DFT results

Calculations on KInTe [Cmcm] with PET-MAD-S 1.6 (machine-learned potential) yield a bulk modulus of 22 GPa.
Calculations on orthorhombic Hg3 Se3 Sn1 Te1 [Amm2] with N12 yield a density of states within about 0.2 eV of the Fermi level of 0.288 states/eV per atom.
Calculations on Co8P8Te5Se3 [P1] (-3% biaxial strain in the (001) plane) with HSE06 hybrid DFT yield a longest distance from Se to its first shell of neighbours of 2.550 Å.
Calculations on monoclinic As1 S2 [C2/m] with MGGAC yield a mean electron mass of 0.58 m_e.
With DFT (PBEsol), we obtain for hexagonal Eu1 Ga1 Si1 [P63/mmc] (same cell size and shape as EuGaGe) a net moment of 2.32 μB/atom.
Calculations on FeCo2Ni2 [R3m] (+1.5% biaxial strain in the (0001) plane) with DFT (PBEsol) yield a strain normal to the (0001) plane of -0.825 %.
Calculations on rhombohedral Ag1 Pt2 Sn4 [R-3m] with PET-MAD-S 1.6 (machine-learned potential) (remark: without LO-TO splitting) yield a top optical phonon of 163 cm-1.
With OFR2, we obtain for MgLa3O [Pm-3m] (+1% uniaxial strain along [001]) a computed band gap of 0.00 eV.
Calculations on tetragonal Ge2 Pb3 Sn1 [I-4m2] with DFT (PBEsol) (remark: doubtful: two programs disagree under PBEsol) yield a Poisson's ratio (Hill average) of 0.360, a transverse speed of sound in a polycrystal of 1.295 km/s and an elastic Debye temperature of 134.6 K.
With HSE06 hybrid DFT, we obtain for hexagonal Cr1 Hf1 Mo2 N4 [P-6m2] (P-6m2-ordered, unlike-pair fraction 14%) a computed band gap of 0.00 eV.
With HSE06 hybrid DFT, we obtain for tetragonal Au1 Pt5 [P4/mmm] an energy of formation of 0.02 eV/atom.
Calculations on rhombohedral B2 Mn1 O6 Si1 [R-3] with r2SCAN meta-GGA yield a largest spin moment on one atom of 4.597 μB.
Calculations on tetragonal Bi4 Cu1 Pd3 Sr2 [P-4m2] (-1.6% [100] uniaxial strain) with r2SCAN meta-GGA yield a density of states within about 0.2 eV of the Fermi level of 0.430 states/eV per atom and a uniaxial stress, positive in tension of -0.491 GPa.
With OFR2, we obtain for Ni2MnTaO6 [R3] (remark: doubtful: it includes the strain energy of another functional's geometry) an energy of formation of -1.82 eV/atom.
Calculations on hexagonal Ge1 Hf3 Nb3 Si2 [P-62m] with GAM yield an energy of formation of -0.62 eV/atom.
With LAK, we obtain for trigonal C3 Ge1 Pb8 [P3m1] (-1% isotropic strain within the (0001) plane) a density of states within about 0.4 eV of the Fermi level of 0.408 states/eV per atom.
Calculations on tetragonal Ag9 Cu1 [P4/m] ((100) in-plane biaxial strain of +3%, no out-of-plane cell relaxation) with DFT (PBEsol) yield a density of states within about 0.2 eV of the Fermi level of 0.274 states/eV per atom, an energy relative to the unstrained cell of 20.53 meV/atom and a mean in-plane stress, positive in tension of 6.412 GPa.
With TM, we obtain for Sb5BP6 [C2/m] an energy of formation of 0.22 eV/atom.
With MACE-MPA-0+D3(BJ) (machine-learned potential), we obtain for rhombohedral La1 Li1 Se2 [R-3m] a shear modulus (Hill average) of 21.27 GPa, a Young's modulus (Hill average) of 54.64 GPa, an elastic constant C11 of 79.14 GPa, an elastic constant C12 of 28.33 GPa, an elastic constant C13 of 26.78 GPa and an elastic constant C33 of 61.49 GPa.
With PBEsol+DMFT, we obtain for VO [P4/nmm] a largest lasting moment of a d shell in the paramagnet of 0.552 μB, a largest instantaneous moment of a d shell of 1.810 μB and a mass enhancement of the quasiparticles of 1.875.
Calculations on monoclinic Au3 Ni4 [C2/m] (magnetic ordering: ferromagnetic) with AM05 yield a net moment of 0.25 μB/atom.
Calculations on Mn2PtPdNi2 [P4/mmm] (at 4 GPa) with DFT-LDA yield a net moment of 1.46 μB/atom.
With PET-OMat-S (machine-learned potential), we obtain for trigonal F6 In1 Na1 Sn1 [P312] a lowest optical phonon at the zone centre (negative if imaginary) of 53.49 cm⁻¹.
With MACE-MPA-0 (machine-learned potential), we obtain for tetragonal Co2 Fe1 Mn2 Pt1 [P4mm] a lowest optical phonon at the zone centre (negative if imaginary) of 96.33 cm⁻¹.
Calculations on CsCl-type MgY with DFT (PBEsol) yield an elastic constant C44 of 39.89 GPa, a Poisson's ratio (Hill average) of 0.292, a longitudinal speed of sound in a polycrystal of 4.480 km/s, a transverse speed of sound in a polycrystal of 2.427 km/s and an elastic Debye temperature of 270.4 K. In experiments on it, the C44 is 39 GPa.
Calculations on orthorhombic Mn1 Ni6 Rh1 [Fmmm] with DFT (PBEsol) yield a volume of 11.1 Å³/atom.
Calculations on triclinic Ca1 O10 Sr1 Ti4 [P1] (-3% isotropic strain within the (100) plane) with r2SCAN meta-GGA yield a volume of 12.5 Å³/atom.
Calculations on tetragonal Cr2 Si2 Y1 [I4/mmm] (-1% isotropic strain within the (001) plane) with DFT (PBEsol) yield a strain normal to the (001) plane of 0.639 %.
With DFT (PBEsol), we obtain for tetragonal B1 Cu2 In1 S4 [I-4] a computed smallest direct gap of 1.224 eV.
Calculations on HfTiAsSb [P3m1] (P3m1 order with 12% unlike pairs) with PET-OMAD-S (machine-learned potential) yield an energy relative to the P63mc order of -67.97 meV/atom.
Calculations on monoclinic Al2 Co1 Ge2 [C2/m] with r2SCAN meta-GGA yield a density of states within about 0.2 eV of the Fermi level of 0.318 states/eV per atom.
With rev-vdW-DF2, we obtain for PbBi2S4 [R-3m] (-2% biaxial strain in the (0001) plane) a computed band gap of 0.78 eV.